Calculations on an isolated pair of neutral Hf and Os atoms (lowest electronic state found, relative to the separate atoms) with scalar-relativistic Hartree-Fock (remark: not checked against measurements; lacks spin-orbit coupling, which matters here) yield a V(r = 1.1 Å) of 160.8 eV, a V(r = 1.2 Å) of 97.08 eV, a V(r = 1.3 Å) of 58.26 eV, a V(r = 1.4 Å) of 34.47 eV, a V(r = 1.5 Å) of 20.03 eV and a V(r = 1.6 Å) of 11.48 eV.

Calculations on an isolated pair of neutral Ga and I atoms (lowest electronic state found, relative to the separate atoms) with scalar-relativistic PBE0 (remark: not checked against measurements) yield a V(r = 1.3 Å) of 49.02 eV, a V(r = 1.4 Å) of 32.13 eV, a V(r = 1.5 Å) of 20.67 eV, a V(r = 1.6 Å) of 12.77 eV, a V(r = 1.8 Å) of 3.530 eV and a V(r = 2 Å) of -0.854 eV.